First-principles data

orthorhombic MoNiAl in #74 by r²SCAN -> DOS near E$_F$ (about ±0.2 eV) 0.535 states/eV per atom, isotropically averaged Drude plasma energy 3.387 eV, direction-averaged ρλ 15.36 10⁻¹⁶ Ω m²
tetragonal SrCaSi in #131 by LDA (remark: without LO-TO splitting) -> highest-frequency Γ mode without LO–TO splitting 232 cm⁻¹
monoclinic Ba$_4$Tl$_3$InBi$_2$As$_2$ in #8 by r²SCAN -> bulk modulus 30 GPa
orthorhombic BS in #42 by HSE06+D3 -> theoretical min. direct gap 4.280 eV